Calculated properties

Crystal, Symmetry, Case, Functional, Remark, Result
zinc-blende SiGe, -, "manganese incorporated on the silicon sublattice, an ordered alloy, charge -2, spin 5/2, about Td symmetry", r²SCAN on HSE06 geometries, a mean over unlike nuclei or directions, net spin magnetization summed over all Ge sites 0.25 electrons; net spin magnetization summed over all Mn sites 4.47 electrons; net spin magnetization summed over all Si sites 0.28 electrons
reaction of HfH(CH₃O)₃ with H₂ to form HfH₂(CH₃O)₂ and CH₃OH in the gas phase, -, -, ωB97X-D3(BJ), -, new Hf–H bond length in the first product 1.87 Å; Mayer bond order between the newly bonded Hf and H atoms in the first product 0.95; Hirshfeld partial charge on the Hf atom of the first product 0.74 e; r_H–O (new bond in product 2) 0.96 Å; Mayer bond order (MBO) of the newly formed H–O bond in the second product 0.98
tetragonal Ru-Al compound Ru₂Al₃, I4/mmm, "unsupported (101) film with a thickness of 1.26 nm, made, 21 atomic layers, both faces Al-terminated and cut 0.58 Å above the next Al layer", PBEsol on rescaled r²SCAN geometries, not checked against measurements, "energy per atom relative to the bulk crystal at 0 K (excess atoms referenced to Al metal) 0.249 eV per atom; excess energy normalised by nominal surface area (T = 0 K, extra atoms referred to aluminum metal) 1.87 J/m2"
oxygen vacancy (V_O) close to the interface of ZnO(112̄0) with amorphous Al₂O₃, -, "0.5 Å into the ZnO from interface 1, at a site bonded to 1 Al + 3 Zn", HISS, one site in one model; a metastable level in HSE06; the same calculation in HSE06 missed its lab check, thermodynamic charge transition level ε(+2/+1) referenced to the ZnO valence band maximum 2.92 eV; thermodynamic charge transition level ε(+1/0) referenced to the ZnO valence band maximum 2.56 eV